DFT results

* gas-phase conversion of Zn(C2H5)(NH2) to Zn(NH2)2 via protonolysis by NH3 with release of C2H6: transition-state theory with Eckart tunneling on PW6B95-D3(BJ)//ωB97X-D3(BJ) (remark: the same calculation in ωB97M-V missed its lab check on rates) log₁₀[k∞(100 °C)/(cm³ molec⁻¹ s⁻¹)] -28.1, log₁₀[k∞(200 °C)/(cm³ molec⁻¹ s⁻¹)] -25.2, log₁₀[k∞(300 °C)/(cm³ molec⁻¹ s⁻¹)] -23.2, log₁₀[k∞(400 °C)/(cm³ molec⁻¹ s⁻¹)] -21.7
* the gas-phase protolysis SiBr3I + HI → SiBr2I2 + HBr: transition-state theory with Eckart tunneling on PBE0-D3(BJ)//ωB97X-D3(BJ) (remark: the same calculation in ωB97M-V missed its lab check on rates) log₁₀[k∞(100 °C)/(cm³ molec⁻¹ s⁻¹)] -34.4, log₁₀[k∞(200 °C)/(cm³ molec⁻¹ s⁻¹)] -29.9, log₁₀[k∞(300 °C)/(cm³ molec⁻¹ s⁻¹)] -26.9, log₁₀[k∞(400 °C)/(cm³ molec⁻¹ s⁻¹)] -24.8